With DFT-HSE06, we obtain for the (100) surface of SrMgPtGa2 (Imm2) (6.5 Å film) a mean density of states in a window of roughly ±0.2 eV centred on EF of 0.488 states/eV per atom.
Calculations on a (110) slab of MnRhPtAl (F-43m) (8.6 Å thick film) with HLE17 yield a mean density of states in a window of roughly ±0.2 eV centred on EF of 0.509 states/eV per atom, a spin polarisation of the electronic states near the Fermi level of -5.86 % and a largest local spin magnetic moment μ_spin of 4.315 μB.
With DFT-PBEsol, we obtain for a (010)-oriented slab of Mn2GeO4 (about 14 Å thick, with cobalt in place of the outermost manganese) a mean density of states in a window of roughly ±0.2 eV centred on EF of 0.382 states/eV per atom, a spin polarisation of the electronic states near the Fermi level of 0.36 % and a largest local spin magnetic moment μ_spin of 4.152 μB.
With DFT-r2SCAN, we obtain for the (100) surface of Zr8N3O2 (C2/m) (15.6 Å film) a mean density of states in a window of roughly ±0.2 eV centred on EF of 0.660 states/eV per atom.